First-principles data

crystal & space group & case & functional & remark & result \\
\hline
Sc2Ti2Sn2O & I4/mmm & (100) surface, 8.2 Å film & HISS & doubtful: it includes the strain energy of another functional's geometry & specific surface energy 1.42 J m⁻² \\
Ni3PtTiSi3 & No. 35 & - & SOGGA & doubtful: it includes the strain energy of another functional's geometry & ΔH_f -0.55 eV atom⁻¹ \\
Y3TaPt12 & No. 123 & neutral Pt monovacancy (V_Pt) (site 2 of 5), relative to the pure elements, supercell of 32 atoms & r2SCAN+D3(BJ)-ATM & - & formation energy E_f 2.06 eV \\
TiNb2C2 & No. 15 & substitutional Ag impurity at the Ti site (Ag_Ti), site fraction 1/6 & HISS & - & average DOS within approximately ±0.4 eV of the Fermi level 0.330 states/eV per atom \\